Computed values

[MACE-MPA-0 (machine-learned potential)] MgLaPd2Al (I-4m2): volume = 20.8 Å^3/atom
[BLYP] Ni5GeSn (P4/mmm): DOS within ~0.2 eV of E_F = 0.578 states/eV per atom
[DFT (LDA)] Ge₄F₄I₃Br (Cm, No. 8): volume = 21.0 Å^3/atom
[optB86b-vdW] molybdenum tungsten carbide (MoW₃C₄) (Cm, No. 8) (remark: doubtful: it includes the strain energy of another functional's geometry): E_f = 0.30 eV atom⁻¹